Calculations on the (100) surface of Cd2ZnS2Se in I-4m2 (8.1 Å film) with PBEsol+D3 yield an electron affinity of 4.04 eV.